1. InGaBP3 (P3m1), -2% uniaxial strain along [0001]: AM05 cell volume per atom 19 Å³ per atom
2. ordered Ta0.5Nb0.5Co2Al3 (#139), under biaxial strain of +0.5% in the (100) plane: r2SCAN meta-GGA cell volume per atom 13 Å³ per atom
3. Ga5N2As2Sb (#160): PET-OMAD-S (machine-learned potential) (remark: without LO-TO splitting) highest Γ-point phonon frequency 590 cm-1
4. TiWSeTe3 (P3m1): rVV10 bulk modulus 37 GPa
5. EuAgSeF (#129), +3% [110] uniaxial strain: HSE06 hybrid DFT lowest optical phonon frequency at Γ (imaginary shown as negative) 43.35 cm-1
6. B4PAs2Sb (#25), under biaxial strain of +1% in the (100) plane: r2SCAN meta-GGA lowest optical phonon frequency at Γ (imaginary shown as negative) 125.1 cm-1, lattice thermal conductivity at 300 K, averaged over x, y and z 195.0 W/(m·K), Tr(κL)/3 at 300 K with zero isotopic mass variance 230.3 W/(m·K)
7. SrRu3Ga2 (#191): AM05 DOS within ~0.2 eV of EF 1.077 states/eV per atom, electron spin polarization in an energy window around EF -13.72 %, largest local spin magnetic moment μ_spin 0.671 μ_B
8. SrGeNb2O8 (#12): GGA-PBEsol static dielectric constant κ 10
9. L12 titanium trialuminide, -0.5% [110] uniaxial strain: HSE06 hybrid DFT lowest optical phonon frequency at Γ (imaginary shown as negative) 268.4 cm-1
10. Ga2AlBP4 (#38): DD-RSH-CAM calculated energy band gap 1.7 eV
11. Ba2BiTaO6 (C2/m): HSE06 hybrid DFT formation energy -2.6 eV/atom
12. RbNbCl6 (#148), at a pressure of 8 GPa: GAM static dielectric constant κ 9
13. ordered CuGaS0.5Se1.5 (#5): r2SCAN meta-GGA formation energy -0.6 eV/atom
14. CuBiTiS4 (#74): HSE06 hybrid DFT (remark: doubtful) calculated energy band gap 0.4 eV
15. antiperovskite Gd3AlC, under biaxial strain of -3.6% in the (001) plane: optB88-vdW+U+SOC DOS within ~0.2 eV of EF 0.502 states/eV per atom, largest local spin magnetic moment μ_spin 6.864 μ_B, maximum magnitude of the site-projected orbital moment 0.006 μ_B
16. Cu2SiO3 (#36), under biaxial strain of +0.8% in the (100) plane: HSE06+D3(BJ) cell volume per atom 13 Å³ per atom
17. BaZnGaSi2 (#119): GGA-PBEsol ρ(300 K) 17 micro-ohm cm
18. Zr2TaC2 (#15), constrained to the Ti2TaC2 lattice: GGA-PBEsol ρ(300 K) 21 micro-ohm cm
19. NiPt2Se6 (R-3): rVV10 formation energy -0.3 eV/atom
20. Ti2IrGe5 (#21): PET-OMat-S (machine-learned potential) formation energy -0.3 eV/atom
21. FeGa2Te4 (#111), -3.6% [001] uniaxial strain: GGA-PBEsol (remark: not the ground state; without LO-TO splitting) highest Γ-point phonon frequency 236 cm-1
22. ordered Ba0.5Ca0.5MoO4 (#82): MS-PBEl (remark: doubtful) me* 3.13 m_e
23. InAl2P3 (#119), constrained to the InAl2As3 lattice: GGA-PBEsol calculated smallest direct gap 1.322 eV
24. L10 AuCu (#123): r2SCAN meta-GGA DOS within ~0.2 eV of EF 0.278 states/eV per atom, Fermi velocity averaged over the Fermi surface 9.905 10⁵ m/s